Calculated properties

When a He_i center in CoSi (P2_13, No. 198) (energetically preferred site, He with 2 Co and 1 Si neighbors) is calculated with DFT-r2SCAN, the Bader charge on He is -0.14 e and the QTAIM atomic basin volume of He is 3.3 Å³.

When an added helium atom in amorphous Ta4N5 (in one cell, at the most stable site, with nearby atoms N 2.44, N 2.44, N 2.47, N 2.49, N 2.51, N 2.51, Ta 2.59, Ta 2.71, Ta 2.76, Ta 3.08, Ta 3.18 Å away) is calculated with DFT-r2SCAN (remark: a learned potential made the glass), the Bader charge on He is -0.05 e, the est. partial vol. of He is 2.0 Å³ and the greatest distance moved by a host atom (one of the nitrogen atoms) is 0.06 Å.

When an added helium atom in amorphous Ti35Si22N43 (in one cell, at the highest saddle of the easiest endless path, with nearby atoms N 1.99, Ti 1.99, N 2.03, Ti 2.30, Ti 2.43 Å away) is calculated with DFT-r2SCAN (remark: a learned potential made the glass), the Bader charge on He is -0.07 e, the est. partial vol. of He is 4.7 Å³, the ΔM_cell on adding He is -2.04 Bohr magnetons and the greatest distance moved by a host atom (one of the titanium atoms) is 1.00 Å.

We ran r²SCAN+rVV10 on one He atom in boron-doped amorphous silica (4 B per 15 Si, Si30B8O72 supercell) (at one cell's bottleneck, in a ring of 8 Si, 3 B and 11 O atoms, centred 1.99 Å from the nearest atom of the undisturbed glass, closest contact He to O 2.34 Å, at the transition state) (remark: the glass is a bond-switching model) and found that its Bader charge on He is -0.02 e, its largest single-atom displacement of the glass network is 0.35 Å and its strain energy stored in the glass is 0.06 eV.

When one He atom in CaMgSi2O6 in the amorphous state (at rest in the lowest-energy site of one cell, centered 2.6 Å from the nearest atom of the pristine glass, shortest contact He–O 2.65 Å) is calculated with r²SCAN+rVV10 (remark: a learned potential made the glass), the Bader charge on He is -0.02 e, the largest single-atom displacement of the glass network is 0.05 Å and the strain energy stored in the glass is 0.00 eV.

When migration of the He interstitial in WSi2 (I4/mmm, No. 139) (highest saddle point for diffusion in the (001) plane, He coordinated by 2 Si) is calculated with DFT-r2SCAN, the Bader charge on He is -0.23 e and the QTAIM atomic basin volume of He is 3.6 Å³.

We ran r²SCAN+rVV10 on one He atom in GeSe in the amorphous state (at one cell's bottleneck, in a ring of 11 Ge and 5 Se atoms, centred 2.15 Å from the nearest atom of the undisturbed glass, closest contact He to Se 2.54 Å, at the transition state) (remark: a learned potential made the glass) and found that its Bader charge on He is -0.05 e, its largest single-atom displacement of the glass network is 0.53 Å and its strain energy stored in the glass is 0.20 eV.